orthorhombic ordered Ba0.5Ca0.5Ga2O4 [Imm2, no. 44], self-localized hole by r²SCAN => E_trap 1.00 eV, trap level above the valence band edge 2.68 eV, distortion energy E_dist 1.68 eV
triclinic C16H13ClO2S [P-1, no. 2], self-localized hole by r²SCAN+rVV10 => E_trap 0.07 eV, trap level above the valence band edge 0.22 eV, distortion energy E_dist 0.15 eV
BaTiF6 [R-3m], self-trapped hole by r²SCAN => E_trap 1.45 eV, trap level above the valence band edge 3.62 eV, distortion energy E_dist 2.17 eV, barrier height for site-to-site hopping 0.05 eV
monoclinic C12H10MgO5S [C2/c, no. 15], self-localized electron by r²SCAN+rVV10 (remark: the carrier may be free) => E_trap 0.25 eV, trap level below the conduction band edge 0.72 eV, distortion energy E_dist 0.47 eV